Compound  Method  Remark  Activation energy from the adsorbed reactant [eV]  TS energy vs. gas-phase reactant [eV]
MoOI4* dissociation to MoOI3* and I* on Mo/Si-terminated t-MoSi2(110)  r2SCAN+rVV10//rev-vdW-DF2  the same calculation in rev-vdW-DF2 missed its lab check  0.20  -6.61